binary-encounter-Bethe (BEB) theory on G0W0 levels//ωB97X-D3(BJ) predicts that gaseous VO(OiPr)3 (name: triisopropoxooxovanadium) (remark: not checked against measurements) has a total electron impact ionisation cross-section at 70 eV of 36.4 Å², a total electron impact ionisation cross-section at 100 eV of 36.1 Å², a total electron impact ionisation cross-section at 200 eV of 29.4 Å², a total electron impact ionisation cross-section at 500 eV of 17.7 Å² and a total electron impact ionisation cross-section at 1000 eV of 10.8 Å².
r²SCAN+rVV10 gives the band of the bend of OH bonded to Si (mixed with the Si-O stretch of OH bonded to Si; the lower in wavenumber of 2 such; one mode per cell) at the reacting site after the step O-H* + HfCl4 → O-HfCl3* + HCl on β-Si3N4(0001) with 6.0 OH and 6.0 NH per nm² (1.5 nm² cell) (remark: not checked against measurements; the product may have lower forms) an integrated IR absorption intensity per cell, polarised along the surface normal of 26 km/mol.
transition-state theory with Eckart tunneling on r²SCAN-D4//ωB97X-D3(BJ) gives the gas-phase ligand exchange HfCl4 + In(CH3)3 → Hf(CH3)Cl3 + In(CH3)2Cl (remark: not checked against measurements; overstated, as the saddle lies below the reactants) a base-10 logarithm of the limiting high-pressure rate constant k$_∞$ in cm³ molecule⁻¹ s⁻¹ at 100 °C of -13.1, a base-10 logarithm of the limiting high-pressure rate constant k$_∞$ in cm³ molecule⁻¹ s⁻¹ at 200 °C of -13.5, a base-10 logarithm of the limiting high-pressure rate constant k$_∞$ in cm³ molecule⁻¹ s⁻¹ at 300 °C of -13.7 and a base-10 logarithm of the limiting high-pressure rate constant k$_∞$ in cm³ molecule⁻¹ s⁻¹ at 400 °C of -13.8.
r²SCAN+rVV10 gives the band of the symmetric W-F stretch of F bonded to Mo and W (mixed with the Mo-F stretch of F bonded to Mo and W; one mode per cell) at the reacting site after the step WF4* → WF3* + F* (earlier: WF6 dissociates at its bond to F, then the fragment gives F to the face) on bare Mo(110) (1.1 nm² cell) (remark: the product may have lower forms) an average length of the stretching bonds of 1.988 Å, a Cartesian force constant of the bonded pair projected onto the bond axis of 11.6 eV/Å² and a band composition (share of the assigned motion) of 74 %.
HSE06 predicts that a near-interface interstitial O atom in the Al$_2$SiO$_5$-on-GaN(0001) stack (0.0 Å into the amorphous Al2SiO5 from interface 2, the N face, (000-1), of GaN against Al2SiO5, bonded to 1 Al + 3 Ga at charge +2, bonded to 1 Ga + 2 Si at charge -2) (remark: one site in one model; this method missed its lab check; includes rebonding) has a mass-weighted distortion ΔQ (0/-2) of 8.8 amu^½ Å.
HSE06 gives the Be$_\text{Si}$–H$_\text{i}$ complex in 4H-SiC (space group P6$_3$mc) (4H polytype, charge 0, spin 1/2, on the quasi-cubic site of Si, about C1 symmetry, nucleus: Si with 4 C at 1.87 to 1.90 Å, 1.87 Å from the atom with the most spin) a Voronoi spin population of the atom of 0.004 electrons, an integrated s spin density inside the atomic PAW sphere of -0.002 electrons, a p-projected spin magnetization within the atom's PAW sphere of -0.002 electrons and an integrated d spin density inside the atomic PAW sphere of 0.008 electrons.
r2SCAN gives an O atom (bonded to 2 In and 1 Zn; 3.17 Å from the defect) at an O vacancy (charge +2; the missing O was bonded to 2 In, 1 Ga and 1 Zn; nearest metals In at 2.1 Å, Ga at 2.4 Å, In at 2.7 Å, Zn at 2.7 Å and In at 3.5 Å) in amorphous InGaZnO_x (In/Ga/Zn molar ratio 2/1/1) (remark: not checked against measurements; a learned potential made the glass; without the cell's charged background, about 0.2 eV higher per unit of positive charge; with the core hole its sign may differ) an O 1s binding energy shift without final-state effects, relative to the O average in the defect-free film of -0.33 eV and an O 1s binding energy shift in the initial-state approximation, relative to the same atom without the defect of -0.12 eV.
LAK on r²SCAN geometries gives an O atom (bonded to 1 In and 3 Ga; 3.38 Å from the defect) at an O vacancy (charge 0; the missing O was bonded to 3 In and 1 Ga; nearest metals In at 1.8 Å, In at 2.0 Å, Ga at 2.1 Å, In at 2.7 Å and Ga at 3.7 Å) in amorphous In-Ga mixed oxide with a molar In-to-Ga ratio of 3:1 (remark: such values missed their lab check; a learned potential made the glass; it may ionize in a larger cell) an oxygen-17 quadrupolar coupling C_Q of 2.87 MHz.
HSE06 predicts that the Be$_\text{Ga}$–Hf$_\text{Ga}$ complex in monoclinic Ga$_2$O$_3$ (charge +1, spin 1/2, on the Ga site with 4 O at a mean 1.84 Å and the Ga site with 6 O at a mean 2.00 Å, about C1 symmetry, nucleus: O with 1 Be at 1.61 Å and 2 Ga at 1.83 to 1.95 Å, 2.67 Å from the atom with the most spin) has an isotropic ¹⁷O hyperfine constant A$_{iso}$ of -2.68 MHz, a ¹⁷O dipolar hyperfine coupling T (A∥ = a$_{iso}$ + 2T) of -3.92 MHz, a ¹⁷O quadrupole coupling constant of 5.52 MHz, a η of 0.43, a Voronoi spin population of the atom of 0.020 electrons and an integrated s spin density inside the atomic PAW sphere of 0.001 electrons.
rev-vdW-DF2 predicts that the band of the antisymmetric Hf-N stretch of N bonded to two C and Hf (mixed with the rock of CH3 bonded to N; symmetric N-C stretch of CH3 bonded to N; 2 modes per cell) at the reacting site after the step Ge-H* + Hf(NMe2)4 → Ge-Hf(NMe2)3* + HNMe2 on Ge(100)-(2×1), with one H on each dimer atom (1.3 nm² cell) (remark: the product may have lower forms) has a harmonic band position averaged over modes with intensities as weights of 532 cm-1.
rev-vdW-DF2 gives diffusion of the Mo vacancy in bulk tetragonal MoSi2 (remark: the same calculation in r2SCAN missed its lab check) a diffusion barrier of 5.41 eV.
HSE06 predicts that Hf on Zr's site next to interstitial O in monoclinic ZrO2 (space group P21/c) (charge -1, spin 1/2, about C1 symmetry, nucleus: O with 1 Hf at 2.05 Å and 2 Zr at 2.07 to 2.12 Å, 4.48 Å from the atom with the most spin) (remark: this charge is never the stable one) has a principal component of A(¹⁷O) with the smallest absolute value of -2.09 MHz, an intermediate-magnitude principal value of the ¹⁷O hyperfine tensor of -2.24 MHz, an oxygen-17 hyperfine interaction tensor eigenvalue farthest from zero of -11.3 MHz and an A$_{iso}$^core(¹⁷O) of 2.40 MHz.
r²SCAN+rVV10 gives the reaction HfCl* + 3 F* → Hf vacancy + HfF3Cl(g) at a top Hf atom (originally bonded to 6 F; already out on the surface, 6.3 Å from its lattice site) on fluorinated monoclinic HfO$_2$($\bar{1}$11) surface at a F coverage of 18.3 nm⁻² (rebuilt surface structure, A$_{cell}$ = 1.31 nm²) (remark: not checked against measurements; the surface has many rebuilt forms, and lower ones may exist; the surface is metastable, as it has a lower form) a desorption energy of the etching product of 2.56 eV.
optB86b-vdW on r²SCAN geometries predicts that Mn migration by the vacancy mechanism in Ti2CN (space group I41/amd) (an ordered alloy, on Ti's site, paired with a vacancy of Ti) has a Mn magnetic moment at the saddle point of 1.68 Bohr magnetons.
RPBE on rescaled r²SCAN geometries predicts that a free-standing [001] NW (diameter 0.93 nm) of PdSi (space group Pnma) (28 atoms/cell, cell formula Pd$_{14}$Si$_{14}$) (remark: not checked against measurements; partly reconstructed from the ideal cut) has an energy ΔE above the bulk crystalline phase (T = 0 K) of 0.495 eV/atom and an excess energy per unit nominal surface area at 0 K of 1.21 J m-2.
r2SCAN predicts that an O atom (bonded to 3 In; 2.98 Å from the defect) at interstitial H (charge -1; as H on metal; nearest metals Zn at 1.7 Å, In at 2.0 Å, Zn at 2.5 Å, In at 3.1 Å and In at 3.3 Å) in amorphous In-Zn mixed oxide with a molar In-to-Zn ratio of 2:1 (remark: not checked against measurements; a learned potential made the glass; usually not the lowest form at this charge; includes a lasting rearrangement of the glass; without the cell's charged background, about 0.2 eV higher per unit of positive charge; with the core hole its sign may differ) has an O 1s binding energy shift without final-state effects, relative to the O average in the defect-free film of -0.14 eV and an O 1s binding energy shift in the initial-state approximation, relative to the same atom without the defect of -0.09 eV.